Simulation summary

CSi₄ (space group R-3m) by PBEsol -> volume 16 Å³/atom
TbFCl₂ (space group C2/c) by SevenNet-0 (machine-learned potential) -> lowest optical phonon at the zone centre (negative if imaginary) 73.85 cm⁻¹
CsGeF₃ (space group R3c) by r2SCAN+SOC -> calculated band gap 4.8 eV
Ni₃AgAu₂In₆ (space group R-3), (0001) biaxial strain, ε = +1.5% by r2SCAN -> lattice constant a 7.342 Å, lattice constant c 15.51 Å, density 9.406 g/cm³, mean distance to the nearest neighbour 2.622 Å, shortest distance from In to its first shell of neighbours 2.661 Å, longest distance from In to its first shell of neighbours 2.886 Å
Ni₇Ge (space group Fm-3m), (001) biaxial strain, ε = +2.4% by PET-OMat-S (machine-learned potential) -> lowest optical phonon at the zone centre (negative if imaginary) 94.72 cm⁻¹
YAuZnAl₂ (space group I4mm) by r2SCAN+SOC -> energy of formation -0.7 eV/atom
VTa₄TiC₆ (space group P-3m1) by PET-OMAD-S (machine-learned potential) -> bulk modulus 289 GPa
Sr₂Y₃ScO₈ (space group Pmn2₁) by SevenNet-l3i5 (machine-learned potential) -> energy of formation -3.3 eV/atom